DFT results

Task: estimate the r2SCAN+rVV10 result for a slab model of the orthorhombic Pca21 HfO₂ (010) surface (free-standing, 6 cation layers) (polarization along c, HF adsorbed on both sides, 2 per side per 26 Å² surface cell) (remark: not checked against measurements).
Answer: spacing between cation layers 1 and 2 (counted from the surface, mean of both faces) 2.321 Å, spacing between cation layers 2 and 3 (counted from the surface, mean of both faces) 2.688 Å and spacing between cation layers 3 and 4 (counted from the surface, mean of both faces) 2.329 Å

Q: What does r2SCAN+rVV10 give for a free-standing (110) film of 5 cation layers cut from monoclinic (P21/c) Hf0.5Zr0.5O2 (Hf and Zr in alternate planes, bare) (remark: not checked against measurements)?
A: The spacing between cation layers 1 and 2 (counted from the face with the higher vacuum level) is 1.869 Å, the spacing between cation layers 2 and 3 (counted from the face with the higher vacuum level) is 1.602 Å, the spacing between cation layers 3 and 4 (counted from the face with the higher vacuum level) is 2.195 Å and the spacing between cation layers 4 and 5 (counted from the face with the higher vacuum level) is 1.310 Å.

Task: estimate the r2SCAN+rVV10 result for a slab model of the orthorhombic Pca21 ZrO₂ (001) surface (free-standing, 4 cation layers) (polar along c, added OH⁻/H⁺ ion pairs at 1 per 27 Å² cell, anion on the positive face and cation on the negative) (remark: not checked against measurements).
Answer: spacing between cation layers 1 and 2 (counted from the polarization's positive face) 2.439 Å, spacing between cation layers 2 and 3 (counted from the polarization's positive face) 2.546 Å and spacing between cation layers 3 and 4 (counted from the polarization's positive face) 2.497 Å

Q: What does r2SCAN+rVV10 give for an isolated TiO₂(001) slab of 6 cation layers cleaved from bulk anatase (I41/amd) (2×2 cell, with 3 × (O replaced by 2 F) on each face per 57 Å² cell) (remark: not checked against measurements)?
A: The spacing between cation layers 1 and 2 (counted from the surface, mean of both faces) is 2.395 Å, the spacing between cation layers 2 and 3 (counted from the surface, mean of both faces) is 2.376 Å and the spacing between cation layers 3 and 4 (counted from the surface, mean of both faces) is 2.383 Å.

Q: What does r2SCAN+rVV10 give for c-CeO₂(100) (fluorite, Fm-3m, free-standing slab, 5 cation layers) (no adsorbates) (remark: not checked against measurements)?
A: The spacing between cation layers 1 and 2 (counted from the surface, mean of both faces) is 2.748 Å and the spacing between cation layers 2 and 3 (counted from the surface, mean of both faces) is 2.726 Å.

Task: estimate the r2SCAN+rVV10 result for an unsupported w-ZnO(0001) film (P6_3mc, 2 cation layers) (bare, faces named by its polarization as cut) (remark: not checked against measurements; the film left that phase as it relaxed, and what it became depends on the search).
Answer: spacing between cation layers 1 and 2 (counted from the polarization's positive face) 2.318 Å

Q: What does r2SCAN+rVV10 give for an unsupported w-GaN(101̄0) film (P6_3mc, 6 cation layers) (no adsorbates) (remark: not checked against measurements)?
A: The spacing between cation layers 1 and 2 (counted from the surface, mean of both faces) is 2.683 Å, the spacing between cation layers 2 and 3 (counted from the surface, mean of both faces) is 2.745 Å and the spacing between cation layers 3 and 4 (counted from the surface, mean of both faces) is 2.751 Å.